{"compound": "a-InGaZnO4 obtained at a quenching rate of 3 K ps⁻¹", "system": "O atom (neighbours Ga at 1.88 Å (which has 4 O), Ga at 1.92 Å (3 O), Zn at 1.98 Å (4 O), Zn at 2.19 Å (4 O); 2.12 Å from the defect) at an O vacancy (charge 0; the missing O was bonded to 1 In, 1 Ga and 1 Zn; nearest metals Ga at 1.5 Å, Zn at 1.8 Å, In at 1.8 Å, In at 3.4 Å and Zn at 3.4 Å)", "method": "HSE06 ΔSCF on r2SCAN geometries", "remark": "not checked against measurements; a learned potential made the glass", "oxygen 1s core-level binding energy minus its mean value in the film without defects [eV]": 0.31}
{"compound": "alpha-quartz SiO2", "space_group": "P3221", "system": "C on Si's site next to a vacancy of O, charge +2, atom: O with 1 C at 1.29 Å and 1 Si at 1.73 Å, 1.3 Å from the defect", "method": "PBEsol ΔSCF on r2SCAN geometries", "remark": "such values missed their lab check; an unsure alignment", "O 1s binding energy shift with respect to the pristine bulk [eV]": 3.52}